C₂H₂ on NH-terminated TiN(111), with 1 ML NH in the next-layer N sites, molecular adsorbate, areal density 1.08 nm⁻² by RPBE (remark: an idealized termination) => minimum C-N distance between adsorbate C and surface N 1.41 Å